{"formula": "Zr-for-Ti substitution at the (113) twin interface in TiSi₂ with the C54 structure", "case": "substituting on the most open Ti site, one solute atom per 0.72 nm², with a the shortest axis and c the longest", "xc": "DFT (r2SCAN)", "remark": "not checked against measurements", "impurity segregation energy with respect to a substitutional lattice site in bulk TiSi₂ (negative if bound) [eV]": -0.39}